Q: What does G0W0 with the Bethe-Salpeter equation (from r²SCAN) give for tialite (aluminum titanate)?
A: The G0W0-BSE energy of the first direct exciton is 4.71 eV and the calculated exciton binding energy included in the optical gap is 1.25 eV.

Task: estimate the G0W0 with the Bethe-Salpeter equation (from r²SCAN) result for ilmenite-type MgGeO3 (R-3).
Answer: G0W0-BSE energy of the first direct exciton 6.81 eV and calculated exciton binding energy included in the optical gap 0.41 eV